Calculated properties

Within vdW-DF2, the (11-20) surface of Sr2AuN (space group R-3m) (3.8 Å film) is found to have an ionization energy of 3.2 eV.
Within HISS, an arsenic dopant on a cobalt site in tetragonal Co2HfSi2 (space group #139) (1 in 10) is found to have a density of states within about 0.4 eV of the Fermi level of 0.296 states/eV per atom.